Simulation summary

Crystal	Symmetry	System	Theory	Remark	Result
Mg2Si	Fm-3m	Ni substituting for Mg, 1 in 16	AM05+SOC	doubtful	total spin moment per cell 0.270 μ_B; highest spin moment of any atom 0.086 μ_B; largest absolute orbital contribution to an atom's magnetic moment 0.005 μ_B
In$_6$AlP$_5$Sb$_2$	R3m, rhombohedral	S-on-P substitution (site 2 of 5), dopant: S, 20%	r2SCAN	doubtful	total spin moment per cell 0.129 μ_B; highest spin moment of any atom 0.048 μ_B
Li2MnSiO4	Pmn21	neutral O vacancy (site 1 of 3), 32-atom cell	r2SCAN	-	total spin moment per cell 20 μ_B; highest spin moment of any atom 4.213 μ_B
ordered Cs$_2$S$_{0.5}$Se$_{0.5}$	R-3m, rhombohedral	I-on-S substitution, substituted fraction x = 1/4	r2SCAN+D3(BJ)	doubtful: the moment doesn't fit the electron count, so bands are partly filled on this k-mesh	total spin moment per cell 0.750 μ_B; highest spin moment of any atom 0.013 μ_B